Task: estimate the optB88-vdW on rev-vdW-DF2 geometries result for an ordered monolayer of the thiol C10H5F17S (R-SH → RS* + ½ H2, R = 1H,1H,2H,2H-perfluorodecyl) on bare Re(0001) (3.81 molecules per nm², 1 per cell) (remark: this kind of calculation missed its lab check; such changes were mostly too negative; noisy by about 0.05 eV).
Answer: work function shift ΔΦ on coating -0.35 eV